r2SCAN predicts that ScCu5Ga7 (space group Imm2) has a shear elastic modulus of 56.9 GPa, an E of 146 GPa, a Poisson's ratio ν of 0.28, a calculated density of 7.57 g/cm³, a hydrostatic bulk modulus of 112 GPa and a universal elastic anisotropy (A_U) of 0.16.
r2SCAN+rVV10 predicts that Pd₂CrO₆ (space group P-1) has an in-plane conduction-band effective mass of 3.1 m0, a density of states effective mass for electrons of 4.8 m0, an effective DOS N_c (T = 300 K) of 2.6e+20 cm^-3, a gap to the next-higher conduction band in the same spin channel of 1.32 eV, an energy separation to the opposite-spin conduction band minimum of 1.09 eV and a hole effective mass of 2.6 m0.
r2SCAN predicts that Li₄ScF₇ (space group F-43m) has a Bader volume averaged over Li sites of 2.9 Å^3, a Bader volume averaged over Sc sites of 8.2 Å^3 and a Bader volume averaged over F sites of 16.9 Å^3.
r2SCAN predicts that InCr₅S₈ (space group P1) has an elastic stiffness constant C45 of 0.5 GPa, an elastic stiffness constant C46 of -1.1 GPa and an elastic stiffness constant C56 of -6.5 GPa.
r2SCAN+rVV10 predicts that Cs2CuBr2Cl2 (space group Cmce) has a formation energy from the elements of -1.57 eV atom⁻¹.
r2SCAN gives HfZrRuRh (space group F-43m) a DOS at E_F with SOC of 0.77 per eV per atom and an E_coh with spin-orbit coupling of 6.54 eV atom⁻¹.
r2SCAN gives the 99Ru Mössbauer spectrum of CoRuO₄ (space group I4₁md) a Ru Mössbauer shift δ (w.r.t. Ru metal) of -0.01 mm/s, a nuclear quadrupole coupling constant of ruthenium of 1.15 mm/s, a principal EFG component V_zz at the Ru site of 14.8 ×10²¹ V/m² and a Ru quadrupolar asymmetry parameter η_Q of 0.96.
r2SCAN gives YZn₄ (space group Cmcm) a cell volume per atom of 17.7 Å³/atom.